DFT results

Crystal	Case	Theory	Remark	Result
α-cristobalite SiO₂(101) surface with 4.9 single silanol groups per nm²	N atom (in C6H16NSi; bonded to 2 C and Si; accepting an H bond from O) of the adsorbed product of the step O-H* + SiMe3(NEt2) → O-SiMe2(NEt2)* + CH4, at a coverage of 0.61/nm²	PBEsol ΔSCF on r2SCAN+rVV10 geometries	its lab check passed, but had no case like this; the product may have lower forms	N 1s BE (vs. E_vac of the adsorbate-free surface, one-point calibration to experiment) 404.35 eV
amorphous Si₃N₄ with areal densities of 4.3 × 10¹⁴ NH₂/cm² and 4.3 × 10¹⁴ NH/cm²	surface N atom (bonded to H and Si, and to C of the adsorbate; 0.3 Å below the adsorbate-free surface's top heavy atom) beside reacted RuCpEt(CO)2 (inserted into a surface Si-N bond), at a coverage of 0.86/nm²	r2SCAN ΔSCF on r2SCAN+rVV10 geometries	its lab check passed, but had no case like this; one small patch, and a learned potential made the glass; the surface is metastable, as it has a lower form; other products may be lower	N 1s BE (vs. E_vac of the adsorbate-free surface, one-point calibration to experiment) 402.58 eV; N 1s BE shift from the substrate signal 1.56 eV; initial-state part of BE(N 1s) − BE(substrate N 1s) 1.39 eV; final-state term of ΔEB(N 1s) relative to the substrate peak 0.17 eV
bare Ru(0001)	N atom (in C2H6NSi; bonded to 2 C and Si) of reacted SiH3(NMe2) (split into C2H6NSi (on Ru) and 3 × H (on Ru)), coverage 0.99 per nm²	RPBE ΔSCF on r2SCAN+rVV10 geometries	its lab check passed, but had no case like this; other products may be lower	N 1s binding energy (referenced to the Fermi level, calibrated to one measured line) 398.43 eV
AlN(101̄0) surface with every topmost Al capped by one NH₂ and every topmost N by one H	surface N atom (bonded to H and Al, and to Al of the adsorbate; accepting an H bond from N; 0.2 Å below the adsorbate-free surface's top heavy atom) beside the adsorbed product of the step N-H* + N-AlMe2* → (N)2AlMe* + CH4 (earlier: AlMe3 monomer binds at N-H and loses Me as CH4), at a coverage of 1.08/nm²	HSE06 ΔSCF on r2SCAN+rVV10 geometries	its lab check passed, but had no case like this; the product may have lower forms	N 1s BE (vs. E_vac of the adsorbate-free surface, one-point calibration to experiment) 400.78 eV; N 1s BE shift from the substrate signal -0.16 eV
amorphous HfO2 with 6.7 OH per nm²	N atom (bonded to 2 C and Hf; one of 2 alike) of intact adsorbed Hf(NMe2)4, coverage 0.84 per nm²	r2SCAN ΔSCF on r2SCAN+rVV10 geometries	its lab check passed, but had no case like this; one small patch, and a learned potential made the glass; at best metastable, as a reacted form is lower; a bond of the surface opens	N 1s BE (vs. E_vac of the adsorbate-free surface, one-point calibration to experiment) 402.18 eV